First-principles data

PbZnTe2 (R3m) / rVV10 (remark: doubtful) / CBM effective mass 0.33 m₀